| Crystal | Case | Method | Remark | ¹⁷O quadrupole coupling constant (C_Q) [MHz] |
|---|---|---|---|---|
| low-density a-InGaZnO$_4$ model with ρ = 4.75 g·cm⁻³ | O atom (bonded to 1 In, 1 Ga and 1 Zn; 2.66 Å from the defect) at an O vacancy holding one H (charge -1; as H on metal; the missing O was bonded to 2 In and 1 Ga; nearest metals Ga at 1.9 Å, In at 2.0 Å, In at 2.2 Å, Zn at 3.3 Å and Zn at 3.4 Å) | LAK on r2SCAN geometries | such values missed their lab check; a learned potential made the glass; the structure isn't a minimum in HSE06; metals trap two of the electrons, and in HSE06 such forms are almost never as stable as charge +1 | 4.95 |